Calculations on BaCuSeF (P4/nmm) with r2SCAN+rVV10 yield a theoretical density of 6.19 g/cm^3, an energy above the lowest-energy combination of other phases of -31 meV per atom and an atomisation energy per atom of 4.76 eV atom⁻¹.
Calculations on LiSbS2 (#33) with DFT (r2SCAN) yield a theoretical density of 3.66 g/cm^3.
With DFT (PBE), we obtain for 1T-ZrTe2 a V/N of 32.2 Å³ per atom.
Calculations on GaZnCsAs2 (#119) with hybrid DFT (HSE06) yield a calculated band-gap energy of 0.15 eV.